First-principles data

compound	space group	system	measured	method	remark	result
rhombohedral ordered In0.25Ga0.75Sb0.75As0.25	R3m, no. 160	-3% uniaxial deformation along [11-20]	-	r2SCAN	doubtful: the gap is so narrow that the bands may be crossed or inverted	computed energy gap 0.10 eV
triclinic ordered MgSnP0.5As1.5	P1, no. 1	-	-	PBEsol	-	V/N 26.8 Å3/atom
rhombohedral ordered Sn0.25Ge0.75	R3m, no. 160	under an applied pressure of 1 GPa	-	PBEsol	-	V/N 25.3 Å3/atom
orthorhombic intermetallic Fe2Co3PtNi2	Cmmm, no. 65	-	-	PET-OMat-S (machine-learned potential)	-	V/N 11.7 Å3/atom
tetragonal Al3 Cu1 P2 S2	P-4m2, no. 115	-	-	PBEsol	-	hole effective mass (harmonic mean over directions) 0.648 m₀; G_H 39.09 GPa; isotropic Young's modulus in the Voigt–Reuss–Hill (VRH) scheme 102.2 GPa; elastic modulus C11 155.5 GPa; elastic modulus C12 42.66 GPa
tetragonal intermetallic Mo3Cr2	P4/mmm, no. 123	-1.2% uniaxial deformation along [001]	-	OFR2	-	V/N 13.7 Å3/atom
Pt2Mo-type VNi2	Immm	+1.5% shear strain between [010] and [100]	-	LDA	-	N(E) within ~0.2 eV of E_F 0.812 states/eV per atom; ⟨v_F⟩ 3.679 10⁵ m/s; E_strained − E_unstrained 1.152 meV atom⁻¹; tangential stress 2.327 GPa
In2GaTe2S	P4mm	-	-	TM	-	computed energy gap 0.00 eV
monoclinic intermetallic Sc3CoRh2Pt6	C2/m, no. 12	(001) biaxial strain, ε = -2.4%	-	r2SCAN	-	magnetization M 0.22 Bohr magnetons per atom
Mo5CrN6	C2/m	-	-	optB86b-vdW	-	magnetization M 0.26 Bohr magnetons per atom
Ca8Bi3PO2	Amm2	-	-	MACE-MPA-0 (machine-learned potential)	-	bulk elastic modulus 45 GPa
tetragonal Li2 Mg1 Si1 Te4	I-42m, no. 121	-	-	PBEsol	-	m_e* 0.34 m₀
cubic intermetallic NpPd3	Pm-3m, no. 221	-	-	LDA	-	magnetization M 0.00 Bohr magnetons per atom
tetragonal SrPbSn2O6 (strontium lead tin oxide)	I-42m, no. 121	(100) biaxial strain, ε = +3%	-	LDA	-	m_e* 0.45 m₀
KNaBeGeF6	R3	-	-	revM06	-	computed smallest direct gap 7.728 eV
tetragonal SrSnO3	I4/mcm, no. 140	-2.4% uniaxial deformation along [110]	-	HSE06+BSE	-	reflectance at 589 nm 11.55 %; refractive index at 589 nm 2.030
trigonal Cr2Se3 (chromium selenide)	P-31c, no. 163	(0001) biaxial strain, ε = +3%	-	PBEsol+DMFT	-	computed energy gap 0.00 eV
tetragonal Br4 Rb2 S1	I4/mmm, no. 139	-	-	HSE06	-	a-axis length 7.680 Å; c-axis lattice parameter 9.284 Å; density 3.170 g/cm³; average distance from each atom to its closest neighbor 2.807 Å; shortest bond length from Rb to its first coordination sphere 3.579 Å; d_max from Rb to its first coordination shell 3.579 Å
triclinic C1 I5 N1 S2	P-1, no. 2	-	-	HSE06+D3	-	V/N 40.4 Å3/atom
C16H24Br4CuN2	C2	-	-	N12	-	magnetization M 0.02 Bohr magnetons per atom
orthorhombic NbMoB2 (niobium molybdenum boride)	Amm2, no. 38	-	-	vdW-DF-cx	-	V/N 10.8 Å3/atom
Bi2Te3	Fdd2	+1% biaxial strain in the (100) plane	unstrained Bi2Te3 (R-3m): band gap = 0.15 eV (300 K)	MVS	-	computed energy gap 0.81 eV
Ge3S5Te	P3m1	-	-	r2SCAN+D3(BJ)	-	V/N 20.8 Å3/atom
tetragonal Br2 Cl4 Cs2 S1	I4/mmm, no. 139	-	-	PET-OMat-S (machine-learned potential)	-	elastic modulus C44 8.80 GPa; Hill-averaged Poisson ratio 0.252; longitudinal wave velocity of the polycrystalline aggregate 2.472 km s⁻¹; polycrystalline transverse sound velocity 1.423 km s⁻¹; Debye temperature from elastic wave velocities 145.1 K